Computed values

3R-molybdenum diselenide, freestanding sheet, N = 2 layers
functional: GLLB-SC
directionally averaged hole effective mass (harmonic mean): 1.295 m_e

Sc$_2$CS (P3m1), (11$\bar{2}$0) slab, film 5.7 angstroms in thickness
functional: WC
remark: doubtful: it includes the strain energy of another functional's geometry
surface formation energy: 0.95 J/m^2

silicon-XII, neutral vacancy (site 1 of 2), 32-atom supercell
functional: DFT (PBEsol)
average outward relaxation of the first-neighbor shell around the defect: -0.401 Å
largest displacement of a host atom: 1.140 Å

K2RuMoO6 (P4/mmm)
functional: DFT (PBE)
density of states N(E) averaged over approximately E$_F$ ± 0.4 eV: 0.345 states/eV per atom

Ca$_2$Ti$_2$MnO$_8$ (C2/m), neutral H in an interstitial position, 26-atom supercell
functional: r2SCAN meta-GGA
calculated widest band gap in the vicinity of the Fermi level: 2.403 eV
calculated E$_{LUMO}$ − E$_{HOMO}$: 0.170 eV

L10 NiFe (P4/mmm)
functional: rVV10
magnetic moment: 1.54 μB/atom
expt.: Fe0.5Ni0.5 (alloy, Fm-3m): saturation moment per atom 1.56 μB (single crystal, 300 K, disordered, volume magnetization)

K$_2$RbTi$_3$P$_3$Br$_6$ (P$\bar{6}$2m)
functional: SevenNet-l3i5 (machine-learned potential)
E$_{form}$: -1.17 eV/atom

Co$_2$AlO$_4$ (Imma), neutral Co-on-Al antisite defect, 28-atom supercell
functional: DFT (PBE)
net μ$_{spin}$ per cell: 0.003 μB
largest local magnetic moment (spin contribution): 2.424 μB

alpha-aluminum fluoride, neutral F vacancy defect, 32-atom supercell
functional: DFT (PBEsol)
net μ$_{spin}$ per cell: 1 μB
largest local magnetic moment (spin contribution): 0.077 μB

rocksalt lanthanum monotelluride (Fm$\bar{3}$m), (110) slab, film 6.8 angstroms in thickness
functional: DFT-LDA
calculated VBM–CBM gap: 0.00 eV
expt.: bulk LaTe (NaCl type, Fm-3m): band gap 0 eV (a metal, no gap)

CsHfBr3 (P63/mmc)
functional: PET-OMat-S (machine-learned potential)
K$_0$: 15 GPa

D022 TaGa$_3$, (100) slab, film 3.8 angstroms in thickness
functional: PET-MAD-S 1.6 (machine-learned potential)
surface formation energy: 1.68 J/m^2